Simulation summary

Compound & Case & Theory & Remark & Stable charge state q at E$_F$ = E$_V$ (Si$_{0.75}$Ge$_{0.25}$) [e] & q(E$_F$ = E$_{CBM}$), Si$_{0.75}$Ge$_{0.25}$ [e] \\
\hline
SiO$_2$/Si$_{0.75}$Ge$_{0.25}$(110) strained to Si & Si dangling bond (backed by three Si, a centre of the Pb family) near the interface, 0.8 Å into the Si0.75Ge0.25 from interface 2 & HISS & one site in one model; shallow levels aren't counted & 1 & 0.00 \\